a-SiO2 slab with 4.1 surface OH per nm², reaction O-[C3H9Si]* + Co(iPr-amd)2 → O-Co(iPr-amd)* + [C3H9Si]iPr-amd (Co(iPr-amd)2 = bis(N,N'-diisopropylacetamidinato)cobalt) at a full inhibitor layer of (dimethylamino)trimethylsilane (bound by SiMe3(NMe2) + H* → SiC3H9* + C2H7N; 2.8 per nm²), 1.45 nm² cell | r2SCAN+rVV10 (remark: not checked against measurements; its electronic state is in doubt; one patch of a glass that a learned potential made; the slab has a lower form) | reaction energy (from the separated reactants to the separated products) 1.49 eV
a-HfO2 slab with 6.7 surface OH per nm², reaction [C7H8N]* + HfCl4 → Cl* + [C7H8N]HfCl3 at a full inhibitor layer of p-toluidine (bound by toluidine + OH* → C7H8N* + H2O; 4.2 per nm²), 1.19 nm² cell | rev-vdW-DF2//r2SCAN+rVV10 (remark: not checked against measurements; one patch of a glass that a learned potential made) | reaction energy (from the separated reactants to the adsorbed products) -0.05 eV | reaction energy (from the separated reactants to the separated products) 0.54 eV
amorphous Si2N2O with 1.7 NH2, 3.4 OH and 3.4 NH per nm², reaction O-H* + Ru(PhEt)(Et-chd) → O-Ru(PhEt)(Et-chd·H)* (Ru(PhEt)(Et-chd) = (1-ethyl-1,4-cyclohexadiene)(ethylbenzene)ruthenium), 1.18 nm² cell | optB88-vdW//r2SCAN+rVV10 (remark: not checked against measurements; its edge-sharing tetrahedra may be unusually reactive; one patch of a glass that a learned potential made; the slab has a lower form) | reaction energy (from the separated reactants to the adsorbed products) -0.68 eV
bare TiN(100), reaction Ru(tmm)(CO)3 → Ru(tmm)(CO)2* + CO* (Ru(tmm)(CO)3 = tricarbonyl(trimethylenemethane)ruthenium) at a full inhibitor layer of 2,2,6,6-tetramethyl-3,5-heptanedione (enol) (bound by Hthd → C11H19O2* + ½ H2; 1.7 per nm²), 1.78 nm² cell | r2SCAN+rVV10 (remark: not checked against measurements) | reaction energy (from the separated reactants to the adsorbed products) -0.06 eV
Si(100)-(2×1) with H-Si-Si-H surface dimers (one H per dimer atom), reaction Si-H* + Mo(NtBu)2(NMe2)2 → Si-(Mo(NtBu)2(NMe2)2·H)* (Mo(NtBu)2(NMe2)2 = bis(tert-butylimido)bis(dimethylamido)molybdenum), 2.36 nm² cell | optB88-vdW//r2SCAN+rVV10 (remark: not checked against measurements) | reaction energy (from the separated reactants to the adsorbed products) -0.55 eV
a-Si3N4 with 4.3 NH2/nm² and 4.3 NH/nm², reaction N-H* + Ru(tmm)(CO)3 → N-Ru(CO)3(tmm·H)* (Ru(tmm)(CO)3 = tricarbonyl(trimethylenemethane)ruthenium) at a full inhibitor layer of 1,2-ethanedithiol (bound by ethanedithiol + NH2* → C2H5S2* + NH3; 3.4 per nm²), 1.16 nm² cell | optB88-vdW//r2SCAN+rVV10 (remark: not checked against measurements; its edge-sharing tetrahedra may be unusually reactive; one patch of a glass that a learned potential made; the reference layer relaxed to a lower form; the slab has a lower form) | reaction energy (from the separated reactants to the adsorbed products) 1.16 eV
amorphous WO3 with 4.1 OH·nm⁻² representing the native oxide on tungsten, following the surface reaction O-H* + MoO2Br2 → O-MoO2Br* + HBr, reaction MoO2Br* + H2 → (MoO2Br·H2)* (with its H-H bond parted), 1.46 nm² cell | HSE06-D3(BJ)//r2SCAN+rVV10 (remark: not checked against measurements; one patch of a glass that a learned potential made; the path was followed in a higher electronic state) | reaction energy (from the separated reactants to the adsorbed products) -0.62 eV
bare Ru(0001), reaction Ru(tmm)(CO)3 → C7H5O3Ru* + H* (by C-H scission; Ru(tmm)(CO)3 = tricarbonyl(trimethylenemethane)ruthenium) at a full inhibitor layer of imidazole (bound by imidazole → C3H3N2* + ½ H2; 4.4 per nm²), 1.57 nm² cell | rev-vdW-DF2//r2SCAN+rVV10 (remark: not checked against measurements; the inhibitors move aside, over an unknown barrier) | reaction energy (from the separated reactants to the adsorbed products) 0.03 eV
OH-terminated a-MoO3 (4.1 OH/nm²) as a model for molybdenum native oxide, reaction Ru(cymene)(chd) → Ru(cymene)* + chd (Ru(cymene)(chd) = (1,3-cyclohexadiene)(p-cymene)ruthenium), 1.46 nm² cell | r2SCAN+rVV10 (remark: not checked against measurements; one patch of a glass that a learned potential made) | reaction energy (from the separated reactants to the separated products) -0.80 eV
pristine Mo(110), reaction Ta(NtBu)(NMe2)3 → C10H26N4Ta* + H* (by C-H scission; Ta(NtBu)(NMe2)3 = (tert-butylimido)tris(dimethylamido)tantalum) at a full inhibitor layer of (dimethylamino)trimethylsilane (bound by SiMe3(NMe2) → SiC5H14N* + ½ H2; 2.0 per nm²), 1.54 nm² cell | r2SCAN+rVV10 (remark: not checked against measurements; a product has no bond to the surface, and might desorb) | reaction energy (from the separated reactants to the adsorbed products) 0.06 eV
bare Rh(111), reaction C4H9S* → C4H8 + SH* at a full inhibitor layer of butanethiol (bound by BuSH → C4H9S* + ½ H2; 7.0 per nm²), 0.99 nm² cell | optB88-vdW//r2SCAN+rVV10 (remark: r2SCAN+rVV10 missed its lab check on layers' densities and losses; its electronic state is in doubt; r2SCAN+rVV10's magnetism here may be an artefact) | reaction energy (to the adsorbed products) 0.59 eV | reaction energy (to the separated products) 1.15 eV | desorption energy of the gaseous product 0.56 eV
pristine W(110), reaction Mo(MeCp)(CO)2(NO) → Mo(MeCp)(CO)2(NO)* (between the inhibitors; Mo(MeCp)(CO)2(NO) = dicarbonyl(methylcyclopentadienyl)(nitrosyl)molybdenum) at a full inhibitor layer of butanethiol (bound by BuSH → C4H9S* + ½ H2; 6.1 per nm²), less one molecule per cell,, 1.48 nm² cell | rev-vdW-DF2//r2SCAN+rVV10 (remark: not checked against measurements; the reference layer relaxed to a lower form) | reaction energy (from the separated reactants to the adsorbed products) -1.58 eV
Si0.5Ge0.5(100)(2×1) at 1 ML H coverage (one H on each dimer atom), reaction Ge-H* + PH2(tBu) → Ge-PH2* + isobutane (PH2(tBu) = (tert-butyl)phosphine), 1.22 nm² cell | optB88-vdW//r2SCAN+rVV10 (remark: not checked against measurements; one random arrangement of the alloy) | reaction energy (from the separated reactants to the adsorbed products) -1.11 eV | reaction energy (from the separated reactants to the separated products) -0.84 eV | desorption energy of the gaseous product 0.27 eV
pristine Co(0001), reaction HfCp2Cl2 → Hf(C5H5)2Cl* + Cl* (HfCp2Cl2 = dichlorobis(cyclopentadienyl)hafnium), 0.84 nm² cell | optB88-vdW//r2SCAN+rVV10 (remark: not checked against measurements) | reaction energy (from the separated reactants to the adsorbed products, with the surface annealed) -1.80 eV
Ge(100)-(2×1) with H-Ge-Ge-H surface dimers (one H per dimer atom), reaction Ge-H* + Si2H6 → Ge-SiH3* + SiH4, 1.28 nm² cell | r2SCAN+rVV10 (remark: not checked against measurements; other bonds change too) | reaction energy (from the separated reactants to the adsorbed products) -0.56 eV | reaction energy (from the separated reactants to the separated products) -0.42 eV | desorption energy of the gaseous product 0.15 eV
clean TiC(100) surface, reaction C4H9S* → C4H9* + S* at a full inhibitor layer of butanethiol (bound by BuSH → C4H9S* + H*; 2.5 per nm²), 1.21 nm² cell | r2SCAN+rVV10 (remark: this method missed its lab check on layers' densities and losses; a product that is written as adsorbed lies loose; the products may lie far above their lowest places) | reaction energy (to the adsorbed products) 0.55 eV
amorphous InGaZnO4 with 6.9 OH per nm², reaction O-H* + MoF6 → O-MoF5* + HF (with that O pulled off the surface in the product's settled form), 1.16 nm² cell | optB88-vdW//r2SCAN+rVV10 (remark: not checked against measurements; one patch of a glass that a learned potential made; other bonds change too; the slab has a lower form) | reaction energy (from the separated reactants to the adsorbed products) -1.53 eV | reaction energy (from the separated reactants to the separated products) -0.59 eV | desorption energy of the gaseous product 0.93 eV
H-terminated 4H-SiC(0001) (one H per surface Si atom), reaction Si-H* + HfCp(NMe2)3 → Si-Hf(C5H5)(NMe2)2* + HNMe2 (HfCp(NMe2)3 = (cyclopentadienyl)tris(dimethylamido)hafnium), 0.98 nm² cell | ωB97M-V//r2SCAN+rVV10 (remark: not checked against measurements; on the hexagonally stacked one of this polytype's two terraces) | reaction energy (from the separated reactants to the separated products) 0.64 eV
disordered RuO2 on Ru(0001) with an OH density of 3.8 nm⁻² (ruthenium native-oxide model), reaction O-H* + Mo(NMe2)4 → O-Mo(NMe2)3* + HNMe2 (Mo(NMe2)4 = tetrakis(dimethylamido)molybdenum), 1.57 nm² cell | optB88-vdW//r2SCAN+rVV10 (remark: not checked against measurements; its electronic state is in doubt; one patch of a glass that a learned potential made) | reaction energy (from the separated reactants to the adsorbed products) -3.95 eV | reaction energy (from the separated reactants to the separated products) -3.44 eV | reaction energy (from the separated reactants to the separated products, with the surface annealed) -3.70 eV | desorption energy of the gaseous product 0.51 eV
pristine Cu(111), reaction Si2Cl6 → Si2Cl5* + Cl* at a full inhibitor layer of aniline (bound by aniline → C6H6N* + ½ H2; 5.4 per nm²), less one molecule per cell,, 1.48 nm² cell | rev-vdW-DF2//r2SCAN+rVV10 (remark: not checked against measurements; the inhibitors move aside, over an unknown barrier) | reaction energy (from the separated reactants to the adsorbed products) 1.36 eV
amorphous Al2O3 with 7.2 OH per nm², reaction [C2H3O2]* + MoO2(acac)2 → acac* + [C2H3O2]MoO2(acac)* (MoO2(acac)2 = bis(acetylacetonato)dioxomolybdenum) at a full inhibitor layer of acetic acid (bound by AcOH + OH* → C2H3O2* + H2O; 5.4 per nm²), less one molecule per cell,, 1.11 nm² cell | optB88-vdW//r2SCAN+rVV10 (remark: not checked against measurements; one patch of a glass that a learned potential made; the reference layer relaxed to a lower form; the slab has a lower form) | reaction energy (from the separated reactants to the adsorbed products) 0.22 eV
distorted cubic TaN(100), bare, reaction Ru(chd)(CO)3 → C9H7O3Ru* + H* (by C-H scission, on the surface's metal atoms; Ru(chd)(CO)3 = tricarbonyl(1,3-cyclohexadiene)ruthenium), 1.54 nm² cell | r2SCAN+rVV10 (remark: not checked against measurements; a structure isn't fully relaxed; its electronic state is in doubt; other bonds change too; the ideal slab's distortion is peculiar to this cell) | reaction energy (from the separated reactants to the adsorbed products) -3.02 eV